According to HSE06 + transition-state theory with a kT/h prefactor, As_2O≡Ga• near Al₂O₃ on cation-terminated In₀.₅Ga₀.₅As(001) (0.5 Å into the In0.5Ga0.5As from interface 1, the upper cation-terminated (001) face of In0.5Ga0.5As against Al2O3, total charge 0, reaction: Ga-H + HF → Ga-F + H2) (remark: one path at one site in one model; not checked against measurements) has a log10 of the zero-point-corrected forward rate per second (at 125 °C) of 7.7, a log10 of the zero-point-corrected forward rate per second (at 400 °C) of 10.0, a log10 of the zero-point-corrected reverse rate per second (at 125 °C) of 0.2 and a log10 of the zero-point-corrected reverse rate per second (at 400 °C) of 5.6. According to r2SCAN + transition-state theory with a kT/h prefactor, a near-interface Si dangling bond backed by three Si, HfSiO₄ on Si(001) (0.5 Å into the Si from interface 2, the lower (001) face of Si against HfSiO4, total charge 0, reaction: Si• + HCl → Si-Cl + H) (remark: one path at one site in one model; a route with other bond changes is lower; the released atom ends up bonded, not free; not checked against measurements) has a log10 of the zero-point-corrected forward rate per second (at 125 °C) of 7.8, a log10 of the zero-point-corrected forward rate per second (at 400 °C) of 10.1, a log10 of the zero-point-corrected reverse rate per second (at 125 °C) of -8.8 and a log10 of the zero-point-corrected reverse rate per second (at 400 °C) of 0.3. At the HSE06 + transition-state theory with a kT/h prefactor level, an oxygen vacancy (V_O) in the vicinity of the β-Ga₂O₃(2̄01)/amorphous SiO₂ interface (0.4 Å into the amorphous SiO2 from interface 1, total charge +2, reaction: H in the O vacancy + H on a nearby anion → the vacancy + H2) (remark: one path at one site in one model; an end point may not be fully relaxed; more than one step, with one saddle converged; the reactants have a lower arrangement; not checked against measurements) shows a log10 of the zero-point-corrected forward rate per second (at 125 °C) of 7.5 and a log10 of the zero-point-corrected forward rate per second (at 400 °C) of 10.0. At the r2SCAN + transition-state theory with a kT/h prefactor level, a near-interface Si dangling bond with one Ge and two Si back-bonds at SiO₂-covered Si₀.₇₅Ge₀.₂₅(110) strained to Si (0.8 Å into the Si0.75Ge0.25 from interface 2, total charge 0, reaction: Si• + HF → Si-F + H) (remark: one path at one site in one model; the released atom ends up bonded, not free; not checked against measurements) shows a log10 of the zero-point-corrected forward rate per second (at 125 °C) of -1.1, a log10 of the zero-point-corrected forward rate per second (at 400 °C) of 4.8, a log10 of the zero-point-corrected reverse rate per second (at 125 °C) of -2.6 and a log10 of the zero-point-corrected reverse rate per second (at 400 °C) of 4.0. At the r2SCAN + transition-state theory with a kT/h prefactor level, a Si dangling-bond site (neighbours: two O, one Ge) near the SiO₂-on-Ge(001) interface (1.1 Å into the amorphous SiO2 from interface 2, total charge 0, reaction: Si• + H2 → Si-H + H) (remark: one path at one site in one model; the bonds that change differ from those named; the released atom ends up bonded, not free; an end point may not be fully relaxed; the path dips below its start; the same calculation in HSE06 missed its lab check) shows a log10 of the zero-point-corrected forward rate per second (at 125 °C) of -6.6 and a log10 of the zero-point-corrected forward rate per second (at 400 °C) of 1.6. At the r2SCAN + transition-state theory with a kT/h prefactor level, a Si dangling bond (backed by three Si, a model of the Pb1 centre) near the interface of SiO₂/Si(001) interface (model 2) (1.1 Å into the Si from interface 2, total charge 0, reaction: Si• + HF → Si-F + H) (remark: one path at one site in one model; the released atom ends up bonded, not free; an end point may not be fully relaxed; not checked against measurements) shows a log10 of the zero-point-corrected forward rate per second (at 125 °C) of -0.9 and a log10 of the zero-point-corrected forward rate per second (at 400 °C) of 5.0. According to r2SCAN+rVV10 + transition-state theory with a kT/h prefactor, a Si₂Ge≡Ge• centre near the SiO₂/relaxed Si₀.₅Ge₀.₅(001) interface (1.4 Å into the Si0.5Ge0.5 from interface 1, total charge 0, reaction: Ge-H + H2O → Ge-OH + H2) (remark: one path at one site in one model; not checked against measurements) has a log10 of the zero-point-corrected forward rate per second (at 125 °C) of -4.3, a log10 of the zero-point-corrected forward rate per second (at 400 °C) of 2.9, a log10 of the zero-point-corrected reverse rate per second (at 125 °C) of -1.1 and a log10 of the zero-point-corrected reverse rate per second (at 400 °C) of 4.9. At the r2SCAN+rVV10 + transition-state theory with a kT/h prefactor level, a regular Al-O bond near the interface of Al₂O₃ on 4H-SiC(0001) (1.3 Å into the amorphous Al2O3 from interface 1, the Si face, (0001), of 4H-SiC against Al2O3, total charge 0, reaction: Al-O + H2 → Al-H + H-O) (remark: one path at one site in one model; the bonds that change differ from those named; not checked against measurements) shows a log10 of the zero-point-corrected forward rate per second (at 125 °C) of -1.1, a log10 of the zero-point-corrected forward rate per second (at 400 °C) of 4.8, a log10 of the zero-point-corrected reverse rate per second (at 125 °C) of 10.6 and a log10 of the zero-point-corrected reverse rate per second (at 400 °C) of 11.8.